crystal	symmetry	functional	remark	result	experimental value
tetragonal Sc5Ru4Au	P4/mmm, #123	GGA-PBEsol	-	magnetic moment per atom 0.00 μB per atom	-
LiSc(CN2)2	Pbcn	r2SCAN+rVV10	-	G 21 GPa; Young's modulus (Y) 57 GPa	-
monoclinic TiNb2O7	Cm, #8	HSE	-	calculated minimum direct energy gap 3.86 eV; calculated Eg (with SOC) 3.69 eV; ρ_calc 4.33 g/cc; energy relative to the most stable decomposition products 11 meV per atom	TiNb2O7 (monoclinic, C2/m): density 4.34 g/cm³
rhombohedral TiCrC2	R-3m, #166	r2SCAN+rVV10	-	G 164 GPa; Young's modulus (Y) 408 GPa	-
pyrochlore Y2Hf2O7	Fd-3m	r2SCAN+rVV10	-	volume per atom 12.9 Å^3/atom	-
HgCdS2	P3m1	derived from HSE06, and from the study of doping limits (r2SCAN+rVV10, against HSE06's band edges)	-	separation of the n-type and p-type Fermi-level pinning energies 1.72 eV	-
orthorhombic Zn2BeO3	Imm2, #44	r2SCAN+rVV10	-	m*_DOS,e 0.31 m_0; hole DOS mass 2.33 m_0; electron effective mass in the lightest direction 0.31 m_0; electron effective mass in the heaviest direction 0.32 m_0; abs(Ec↑ − Ec↓) 0.00 eV; closest approach in energy of the top valence band to the next lower band around the VBM 0.12 eV	-
tetragonal FePd4(121) surface	I4/m, #87	r²SCAN	on (121), O next to Fe, H to Pd	r2SCAN activation energy for dissociation of adsorbed H2O 0.75 eV; ΔE‡_diss from H2O(g) (r²SCAN) 0.18 eV; energy of the H2O dissociation transition state with the r2SCAN functional 0.179 eV	-
monoclinic Zr6CN5	C2/m, #12	r²SCAN	-	G 163 GPa; Young's modulus (Y) 403 GPa	-
tetragonal CaMgAu5	I-4m2, #119	r²SCAN	-	G 24 GPa; Young's modulus (Y) 67 GPa	-
cubic Hf3Zn3N	Fd-3m, #227	r2SCAN+rVV10	-	formation energy from the elements -0.83 eV per atom	-
triclinic Sc3GaO6	P1, #1	TASK	-	calculated band-gap energy 5.57 eV	-